Computed values

Formula; Space group; System; Method; Remark; Result
hexagonal KCrO2 (potassium chromite); #194; -; r2SCAN+U; -; "crystallographic density D_x 4.27 g/cm³; E_compound − E_competing phases -68 meV atom⁻¹"
orthorhombic Ca3ZnSi2; #62; -; DFT (r2SCAN); -; magnetization M 0.00 Bohr magnetons per atom
tetragonal ordered Mg0.2Hg0.8S; #82; -; hybrid DFT (HSE06); -; calculated electronic band gap 1.17 eV
rhombohedral Sc2In2N; #166; -; DFT (r2SCAN); -; "G-modulus 40 GPa; tensile modulus 105 GPa"
TiW3; Immm; -; DFT (r2SCAN); -; "rms electron velocity at the Fermi level 5.13 10⁵ m/s; a-axis plasma frequency 6.28 eV; ω_p (E ∥ b) 5.92 eV; plasma frequency ω_p along c 4.84 eV"
tetragonal Y4Ge2N; #139; (103)-oriented surface; DFT (r2SCAN); -; specific surface energy 1.12 J m⁻²
monoclinic Ca3IrO6; #14; -; DFT (r2SCAN); -; "largest atom-resolved magnetic moment 1.18 Bohr magnetons; μ_0M 0.00 T; energy of the lowest non-ferromagnetic order relative to the ferromagnetic state -34 meV per magnetic atom"
orthorhombic cadmium stannate; -; -; r2SCAN with the gap of HSE06, with independent particles; -; "film extinction coefficient at 193 nm 0.50; 193 nm refractive index (RI) of the film 2.18"
Mg2GaPN4; Pc; temperature: 300; DFT (r2SCAN); -; "largest eigenvalue of κ_lat (r2SCAN, phonon BTE, T = 300 K) 43.65 W/mK; lattice contribution to the thermal conductivity at 300 K (directional average, single isotope per element, r2SCAN + BTE) 42.05 W/mK; four-phonon scattering fraction for heat-carrying modes at 300 K from the Boltzmann transport equation with r2SCAN 1.8 %; MFP below which phonons contribute 50% of κ_lat at 300 K (r²SCAN, BTE) 214.9 nm; phononic thermal conductivity κ_ph parallel to the crystallographic a axis at 300 K from the BTE at the r2SCAN level 41.15 W/mK; phonon thermal conductivity along b at 300 K from r²SCAN Boltzmann transport calculations 37.95 W/mK"
rhombohedral Er7FeI12; #148; -; DFT (r2SCAN); 4f levels left out; calculated E_g^dir 0.29 eV
trigonal SrPdTeO6; #149; -; DD-r2SCANH with spin-orbit coupling; -; calculated electronic band gap 4.30 eV
orthorhombic Ba3B2N4 (barium nitridoborate); #19; -; hybrid DFT (HSE06); -; calculated electronic band gap 3.59 eV
trigonal Ge2Te3; #162; (0001)-oriented surface; DFT (r2SCAN); -; workfunction 5.08 eV
rhombohedral Sb3Te2; #166; -; r2SCAN+rVV10, Reuss's bound at 300 K; -; B_R (300 K, r2SCAN) 35.9 GPa
rhombohedral LiSr3TaO6; #167; -; HSE06, with a core hole and no reference; -; mean E_B(O 1s) from core-hole HSE06 526.21 eV
Sc7Si2Te2; Imm2; -; DFT (r2SCAN); -; "largest atom-resolved magnetic moment 0.39 Bohr magnetons; μ_0M 0.00 T; Fermi-level spin polarization magnitude 0.00 %; energy of the lowest non-ferromagnetic order relative to the ferromagnetic state -4 meV per magnetic atom"